Calculated properties

Q: What does r²SCAN give for the (110) surface of CoAl2 (Fd-3m) (no spin)?
A: The surface formation energy is 2.0 J/m².

Task: estimate the the Bethe-Salpeter equation for an X-ray absorption spectrum (on r²SCAN's bands) result for barium zinc oxysulfide (Cmcm, #63).
Answer: Bethe–Salpeter S 1s photoabsorption cross section at the lowest-energy peak 0.22 Mb